First-principles data

AuHgIS in P2$_{1}$/m, no. 11 by r2SCAN+D4 → D$_{calc}$ 7.72 g cm⁻³
Rb3SiS3 in C2/m by r2SCAN+rVV10 → D$_{calc}$ 3.03 g cm⁻³, E$_{hull}$ (compound itself excluded from the hull) -13 meV atom⁻¹, cohesion energy 3.71 eV/atom